Task: estimate the LAK result for ZrPtSi (Pnma, orthorhombic) (DFT-r2SCAN optimised structure, b0 < a0 < c0).
Answer: resistivity–mean free path product for transport along a, constant-λ approximation 178 ×10⁻¹⁶ Ω m², ρ₀λ product along b (constant mean free path approximation) 103 ×10⁻¹⁶ Ω m², ρ₀λ product along c (constant mean free path approximation) 159 ×10⁻¹⁶ Ω m² and ratio λ/⟨σ⟩ of mean free path to direction-averaged conductivity (constant λ) 139 ×10⁻¹⁶ Ω m²

Q: What does r2SCAN + SOC give for Pt2Si3 (P63/mmc, hexagonal) (DFT-r2SCAN optimised crystal structure)?
A: The resistivity–mean free path product for transport along a, constant-λ approximation is 11.6 ×10⁻¹⁶ Ω m², the ρ₀λ product along c (constant mean free path approximation) is 23.0 ×10⁻¹⁶ Ω m² and the ratio λ/⟨σ⟩ of mean free path to direction-averaged conductivity (constant λ) is 13.9 ×10⁻¹⁶ Ω m².

Q: What does r2SCAN + SOC give for Y2CoGa8 (P4/mmm, tetragonal) (DFT-r2SCAN optimised crystal structure)?
A: The resistivity–mean free path product for transport along a, constant-λ approximation is 11.4 ×10⁻¹⁶ Ω m², the ρ₀λ product along c (constant mean free path approximation) is 31.8 ×10⁻¹⁶ Ω m² and the ratio λ/⟨σ⟩ of mean free path to direction-averaged conductivity (constant λ) is 14.5 ×10⁻¹⁶ Ω m².

Q: What does LAK give for V3CAs (Cmcm, orthorhombic) (r2SCAN-relaxed structure, a < c < b)?
A: The resistivity–mean free path product for transport along a, constant-λ approximation is 11.0 ×10⁻¹⁶ Ω m², the ρ₀λ product along b (constant mean free path approximation) is 17.7 ×10⁻¹⁶ Ω m², the ρ₀λ product along c (constant mean free path approximation) is 11.0 ×10⁻¹⁶ Ω m² and the ratio λ/⟨σ⟩ of mean free path to direction-averaged conductivity (constant λ) is 12.6 ×10⁻¹⁶ Ω m².

Q: What does HSE06 give for CaNi12B6 (R-3m, rhombohedral) (DFT-r2SCAN optimised crystal structure)?
A: The resistivity–mean free path product for transport along a, constant-λ approximation is 16.0 ×10⁻¹⁶ Ω m², the ρ₀λ product along c (constant mean free path approximation) is 14.0 ×10⁻¹⁶ Ω m² and the ratio λ/⟨σ⟩ of mean free path to direction-averaged conductivity (constant λ) is 15.2 ×10⁻¹⁶ Ω m².

Q: What does RPBE give for Mg2Rh (I4/mmm, tetragonal) (remark: not checked against measurements)?
A: The resistivity–mean free path product for transport along a, constant-λ approximation is 15.0 ×10⁻¹⁶ Ω m², the ρ₀λ product along c (constant mean free path approximation) is 11.2 ×10⁻¹⁶ Ω m² and the ρλ averaged over directions at constant λ is 13.5 ×10⁻¹⁶ Ω m².

Q: What does LAK give for LaIr3Ge2 (P6/mmm) (r2SCAN structure)?
A: The resistivity–mean free path product for transport along a, constant-λ approximation is 38.1 ×10⁻¹⁶ Ω m², the ρ₀λ product along c (constant mean free path approximation) is 7.78 ×10⁻¹⁶ Ω m² and the ratio λ/⟨σ⟩ of mean free path to direction-averaged conductivity (constant λ) is 16.6 ×10⁻¹⁶ Ω m².

Q: What does r2SCAN give for BaPt2Cd4 (P42/mnm, tetragonal) (DFT-r2SCAN optimised crystal structure)?
A: The resistivity–mean free path product for transport along a, constant-λ approximation is 21.0 ×10⁻¹⁶ Ω m², the ρ₀λ product along c (constant mean free path approximation) is 13.3 ×10⁻¹⁶ Ω m² and the ratio λ/⟨σ⟩ of mean free path to direction-averaged conductivity (constant λ) is 17.6 ×10⁻¹⁶ Ω m².

Task: estimate the PBEsol result for Th3P4-type La3Se4 (DFT-r2SCAN optimised crystal structure) (remark: without dispersion, so weakly bound layers or chains may lie too far apart).
Answer: ρ₀λ figure of merit in the constant-mean-free-path approximation 26.1 ×10⁻¹⁶ Ω m²

Task: estimate the r2SCAN result for VRh3 (Pm-3m) (r2SCAN structure).
Answer: ρ₀λ figure of merit in the constant-mean-free-path approximation 9.27 ×10⁻¹⁶ Ω m²

Task: estimate the PBEsol result for La2AuP2O (C2/m, monoclinic) (r²SCAN geometry, b < c < a setting) (remark: its Fermi surface is small, so slight doping could change this greatly; it has a gap, or nearly one, in some functional, so may be no metal).
Answer: ratio λ/⟨σ⟩ of mean free path to direction-averaged conductivity (constant λ) 157 ×10⁻¹⁶ Ω m²

Q: What does LAK give for hexagonal pentatitanium trisilicide (remark: not checked against measurements)?
A: The resistivity–mean free path product for transport along a, constant-λ approximation is 27.2 ×10⁻¹⁶ Ω m², the ρ₀λ product along c (constant mean free path approximation) is 16.0 ×10⁻¹⁶ Ω m² and the ρλ averaged over directions at constant λ is 22.1 ×10⁻¹⁶ Ω m².

Task: estimate the HSE06 result for khatyrkite (copper dialuminide) (DFT-r2SCAN optimised crystal structure).
Answer: resistivity–mean free path product for transport along a, constant-λ approximation 8.29 ×10⁻¹⁶ Ω m², ρ₀λ product along c (constant mean free path approximation) 6.77 ×10⁻¹⁶ Ω m² and ratio λ/⟨σ⟩ of mean free path to direction-averaged conductivity (constant λ) 7.71 ×10⁻¹⁶ Ω m²

Task: estimate the r2SCAN + SOC result for LiAg (I41/amd, tetragonal) (DFT-r2SCAN optimised crystal structure) (remark: the lattice has imaginary phonons at 295 K in one or more functionals).
Answer: resistivity–mean free path product for transport along a, constant-λ approximation 10.8 ×10⁻¹⁶ Ω m², ρ₀λ product along c (constant mean free path approximation) 11.1 ×10⁻¹⁶ Ω m² and ratio λ/⟨σ⟩ of mean free path to direction-averaged conductivity (constant λ) 10.9 ×10⁻¹⁶ Ω m²

Q: What does PBEsol give for RhIn3 (P42/mnm, tetragonal) (DFT-r2SCAN optimised crystal structure)?
A: The resistivity–mean free path product for transport along a, constant-λ approximation is 47.8 ×10⁻¹⁶ Ω m², the ρ₀λ product along c (constant mean free path approximation) is 32.3 ×10⁻¹⁶ Ω m² and the ratio λ/⟨σ⟩ of mean free path to direction-averaged conductivity (constant λ) is 41.2 ×10⁻¹⁶ Ω m².

Task: estimate the LAK result for HfNi2Si2 (I4/mmm, tetragonal) (remark: not checked against measurements).
Answer: resistivity–mean free path product for transport along a, constant-λ approximation 12.1 ×10⁻¹⁶ Ω m², ρ₀λ product along c (constant mean free path approximation) 7.21 ×10⁻¹⁶ Ω m² and ρλ averaged over directions at constant λ 9.85 ×10⁻¹⁶ Ω m²